DFT results

| compound | system | theory | remark | result |
|---|---|---|---|---|
| Gd,Ta-codoped polar orthorhombic ZrO$_{2}$ (Pca2₁) with 6.25% Gd and 6.25% Ta on the cation sites | no applied stress, one SQS realization with cell contents Zr$_{28}$Gd$_{2}$Ta$_{2}$O$_{64}$ | DFT-HSE06 | not checked against measurements | a lattice parameter 5.279 angstrom; lattice constant b 5.073 angstrom; c-axis lattice parameter 5.098 angstrom |
| AlN in the NaCl (B1) structure containing 25% zinc and 25% zirconium on the metal sites | no applied stress, one SQS realization with cell contents Al$_{24}$Zn$_{12}$Zr$_{12}$N$_{48}$ | DFT-PBEsol | not checked against measurements | a lattice parameter 4.289 angstrom |